DFT results

When the reaction Ru(tmm)(CO)3 → Ru(tmm)(CO)2* + CO (Ru(tmm)(CO)3 = tricarbonyl(trimethylenemethane)ruthenium) at a full inhibitor layer of aniline (bound by aniline → C6H6N* + H*; 1.7 per nm²) on bare amorphous HfO2 (1.19 nm² cell) is calculated with r2SCAN+rVV10 (remark: an unconfirmed saddle; one patch of a glass that a learned potential made), the atoms-in-molecules (AIM) charge of the reacting O atom at the transition state is -1.29 e, the atoms-in-molecules (AIM) charge of the reacting Ru atom at the transition state is 0.88 e and the atoms-in-molecules (AIM) charge of the reacting C atom at the transition state is 1.13 e.